DFT results

compound, space group, system, theory, remark, surface energy [J/m²]
PdSn, P63/mmc, "(10-10) surface, 3.5 Å film", optB88-vdW, doubtful: it includes the strain energy of another functional's geometry, 1.00
Hf2InN, R3m, "(11-20) surface, 6.4 Å film", PET-OMat-S (machine-learned potential), -, 1.63
rhombohedral Al₂As₅BGa₂, "R3m, #160", "(112̄0) facet, film thickness 3.9 Å", PET-OMat-S (machine-learned potential), -, 0.42
orthorhombic AgAu₅, "Cmmm, #65", "(010) facet, film thickness 12.4 Å", DFT-r2SCAN, -, 1.01
tetragonal Au₄Cu₄Ge, "I4/mmm, #139", "(001) facet, film thickness 3.8 Å", DFT-r2SCAN, -, 1.20
monoclinic calcium nitride, "C2/m, #12", "(001) facet, film thickness 15.1 Å", PBEsol+D3(BJ), doubtful: it includes the strain energy of another functional's geometry, 2.18
orthorhombic KSe₃Tl, "Cmc2₁, #36", "(110) facet, film thickness 18.0 Å", DFT-PBEsol, -, 0.23
orthorhombic Cu₂S₃Si, "Imm2, #44", "(100) facet, film thickness 10.9 Å", MS0, doubtful: it includes the strain energy of another functional's geometry, 0.22
Ag2AlBO4, I-4, "(100) surface, 12.0 Å film", DFT-r2SCAN, -, 1.55
tetragonal GeLaPd₂Sb, "P4/nmm, #129", "(110) facet, film thickness 8.9 Å", DFT (LDA), doubtful: it includes the strain energy of another functional's geometry, 1.27
hexagonal AuGeLa, "P6̄m2, #187", "(112̄0) facet, film thickness 6.6 Å", DFT-r2SCAN, -, 1.17
rhombohedral Hg₃Se₂Te₂Zn, "R3m, #160", "(112̄0) facet, film thickness 11.0 Å", GAM, doubtful: it includes the strain energy of another functional's geometry, 0.04
orthorhombic BrCs₂Hg, "Cmcm, #63", "(001) facet, film thickness 10.3 Å", HSE12s, doubtful: it includes the strain energy of another functional's geometry, 0.14
L12 Pt3Sn, Pm-3m, "(311) surface, 4.8 Å film", DFT-PBEsol, -, 1.64
orthorhombic IrSiY₂, "Amm2, #38", "(010) facet, film thickness 8.3 Å", PET-OMat-S (machine-learned potential), -, 1.08
monoclinic ordered In₀.₅Al₀.₅S, "C2/m, #12", "(110) facet, film thickness 10.1 Å", DFT (LDA), -, 0.71
trigonal C₄HfSi₂W, "P3m1, #156", "(112̄0) facet, film thickness 4.8 Å", r²SCAN+SOC, doubtful: it includes the strain energy of another functional's geometry, 1.84
tetragonal CuPd₂Sc, "I4/mmm, #139", "(100) facet, film thickness 10.1 Å", DFT-HSE06, doubtful: it includes the strain energy of another functional's geometry, 1.59
hexagonal AsAuCa, "P6₃mc, #186", "(112̄0) facet, film thickness 4.4 Å", HISS, doubtful: it includes the strain energy of another functional's geometry, 0.87
orthorhombic La₃NiPt₂Sn₂Zn, "Amm2, #38", "(010) facet, film thickness 6.5 Å", DFT-HSE06, doubtful: it includes the strain energy of another functional's geometry, 1.03
cubic CSb₂Ti₆, "Fm3̄m, #225", "(101) facet, film thickness 14.3 Å", BEEF-vdW, doubtful: it includes the strain energy of another functional's geometry, 1.41
tetragonal SeZr₃, "I4̄, #82", "(100) facet, film thickness 11.0 Å", DFT-PBEsol, -, 1.78
tetragonal CS₃Sc₄, "I4/mmm, #139", "(100) facet, film thickness 5.0 Å", r²SCAN+D3(BJ), doubtful: it includes the strain energy of another functional's geometry, 0.91
orthorhombic Co₅Mn₆Ni, "Immm, #71", "(001) facet, film thickness 6.0 Å", DFT-HSE06, doubtful: it includes the strain energy of another functional's geometry, 1.19
monoclinic Ba₂SnTe₃, "C2/c, #15", "(001) facet, film thickness 4.5 Å", DFT-HSE06, -, 0.37
tetragonal CoTi₂, "I4/mmm, #139", "(101) facet, film thickness 11.3 Å", DFT-PBEsol, -, 2.44
Sc4Rh2AuCu, R-3m, "(10-10) surface, 5.3 Å film", DFT-PBEsol, -, 1.59
tetragonal AgMgSn₂Sr, "I4̄m2, #119", "(100) facet, film thickness 6.9 Å", r²SCAN+D3(BJ), -, 1.02
trigonal Cl₆CrNaTl₂, "P3̄m1, #164", "(101̄0) facet, film thickness 11.9 Å", DFT-HSE06, -, 0.06
trigonal Ag₃Co₄Ir, "P3m1, #156", "(112̄0) facet, film thickness 6.7 Å", BLYP, doubtful: it includes the strain energy of another functional's geometry, 1.06
KCrS2, P-3m1, "(11-20) surface, 5.4 Å film", mBEEF, doubtful: it includes the strain energy of another functional's geometry, 0.74
hexagonal CaSiZn, "P6₃/mmc, #194", "(112̄0) facet, film thickness 6.3 Å", SevenNet-0 (machine-learned potential), -, 0.98